Calculated properties

[r2SCAN] ReWNb2Se8 [Pmm2], V_Se^× defect (site 3 of 4), 24 atoms per supercell, pure elements as reference (remark: doubtful: it includes the strain energy of another functional's geometry): formation enthalpy = 2.94 eV
[rev-vdW-DF2] La4GeTe3 [Cmmm]: density of states within about 0.4 eV of the Fermi energy = 0.418 states/eV per atom
[r2SCAN] CuAuV4C2 [P-6m2], (11-20)-oriented surface, d_slab = 5.8 Å: surface energy = 2.59 J m⁻²
[SevenNet-0 (machine-learned potential)] Zn3MgS2TeSe [Pm]: shear modulus (VRH average) = 18.04 GPa, polycrystalline Young's modulus (Hill) = 48.64 GPa, maximum zone-centre vibrational frequency of the computational cell = 307.7 1/cm, energy of mixing ΔE_mix (reference states: MgZn3S2Te2 and MgZn3S2Se2, both in space group Pm) = -4.843 meV/atom, polycrystalline Poisson's ratio ν (Hill average) = 0.348, aggregate compressional wave velocity V_P = 4.269 km s⁻¹
[rigid-ion Morse (force field)] 3R-AlCuO2, (11-20)-oriented surface, d_slab = 5.7 Å: surface energy = 1.36 J m⁻²
[r2SCAN] Rh4Ni [I4/mmm], neutral Ni vacancy, 25-atom cell: density of states within about 0.4 eV of the Fermi energy = 1.431 states/eV per atom
[BLYP] NiIrY2 [Fm-3m], (110)-oriented surface, d_slab = 11.9 Å: density of states within about 0.2 eV of the Fermi energy = 0.577 states/eV per atom
[PBEsol] Au4ScCa [P4/mmm], Pt_Au defect (next to 5 Au, 4 Ca and 1 Sc), substituted fraction x = 1/16: ΔE_sub = 0.18 eV
[HSE06] Nb3WCN3 [P3m1], (11-20) surface, 4.4 Å film: calculated E_gap = 0.00 eV
[AM05] RbCl3 [R-3m]: calculated maximum gap around the Fermi energy = 2.494 eV, calculated energy gap between occupied and unoccupied states = 2.494 eV
[HSE06] RuMg2H4 [Cmcm], Na_Mg defect, substituted fraction x = 1/16: ΔE_sub = 1.78 eV
[PBEsol] La3Al2O7 [I4/mmm], Sn substituting for Al, 1 in 8: density of states within about 0.4 eV of the Fermi energy = 0.169 states/eV per atom
[LAK] LaBS3 [P2_1/m], (100)-oriented surface, d_slab = 5.0 Å: ionisation energy = 6.01 eV
[r2SCAN] NaBiF6 [R-3], neutral F vacancy, 32-atom cell: average outward displacement of the defect's nearest neighbors = -0.133 Å, largest displacement magnitude among host-lattice atoms = 0.368 Å
[HSE06] SnAuPd3 [C2/c], (001)-oriented surface, d_slab = 6.9 Å (remark: doubtful: it includes the strain energy of another functional's geometry): surface energy = 1.07 J m⁻²
[r2SCAN+rVV10] Sn2Ti2Sc2N [I4/mmm], (001)-oriented surface, d_slab = 22.1 Å: work function Φ = 3.64 eV
[r2SCAN-L] AuBi2Sb [R-3m]: density of states within about 0.2 eV of the Fermi energy = 0.480 states/eV per atom, Fermi velocity averaged over the Fermi surface = 11.53 10⁵ m/s
[PBEsol] L12 Ni3Pt [Pm-3m], W_Pt defect, substituted fraction x = 1/8: density of states within about 0.4 eV of the Fermi energy = 1.567 states/eV per atom, spin polarization near E_F = -31.80 %, total spin moment m_s of the cell = 11.27 μB, highest spin moment of any atom = 0.504 μB
[SCAN+rVV10] PtMnSeS3 [Pm] (remark: not the ground state): enthalpy of formation = -0.65 eV/atom
[SevenNet-l3i5 (machine-learned potential)] Ga3V [I4/mmm], Sn_Ga defect (site 2 of 2), substituted fraction x = 1/27: ΔE_sub = 0.81 eV
[r2SCAN-L] Ta2NbVN4 [Pmm2]: density of states within about 0.4 eV of the Fermi energy = 0.113 states/eV per atom
[HSE06] AuLiS2 [C2/m], P_S defect, 8.33% P doping (remark: doubtful: the moment doesn't fit the electron count, so bands are partly filled on this k-mesh): calculated energy gap between occupied and unoccupied states = 0.000 eV, total spin moment m_s of the cell = 0.500 μB, highest spin moment of any atom = 0.330 μB
[SCAN+rVV10] Cr3V2 [I4/mmm], Cr_V^× defect, periodic cell with 25 atoms: density of states within about 0.4 eV of the Fermi energy = 0.673 states/eV per atom
[HSE06] ZnSrO2 [Pnma], (100)-oriented surface, d_slab = 5.8 Å (remark: doubtful: the cells may differ in a second way, such as a distortion that only some of them made, so their differences needn't come from the stated change): EA = 3.04 eV